r²SCAN+rVV10 gives P21/m Ta2Se3(10-1) on Fm-3m CoSi2(111) a work of separation of 0.65 J/m², a shortest distance across of 2.42 Å and a contact potential of -0.63 eV. r²SCAN+rVV10 gives the hcp Er(0001)/InSe(0001) (P6_3/mmc) interface (remark: this method failed a lab check: work of separation) a work of separation of 2.10 J/m².